First-principles data

Compound, Space group, Theory, Remark, Energy of mixing from RbNaMg2As2 and RbNaZn2As2 in the P4mm structure [meV/atom]
RbNaMgZnAs2, Pmm2, rev-vdW-DF2, doubtful: it includes the strain energy of another functional's geometry, -4.569